Computed values

| formula | space group | theory | remark | result |
|---|---|---|---|---|
| spinel cadmium dichromium tetraoxide(1 0 0) slab | - | r2SCAN+U | may be polar | E_surf 1.71 J/m² |
| AgSc8In7F48 | R-3 | DFT (r2SCAN) | - | E_f -3.42 eV atom⁻¹ |
| Sc2ZrC2 | R-3m | DFT (r2SCAN) | - | net magnetic moment μ 0.00 Bohr magnetons per atom |
| SmTiCo11 | Imm2 | DFT (r2SCAN) | 4f moments left out | net magnetic moment μ 1.33 Bohr magnetons per atom |
| AlB15Se16 | Cm | r2SCAN+D4 | - | computed Eg 2.04 eV |
| Ba2GdO4 | I4/mmm | DFT (r2SCAN) | - | atomic volume 18.5 Å³/atom |
| Ca3Ta2O8(1 2 1) slab | I41/a | DFT (r2SCAN) | - | E_surf 0.84 J/m² |
| TiWSi(1 1 2) slab | Pnma | DFT (r2SCAN) | - | E_surf 2.58 J/m² |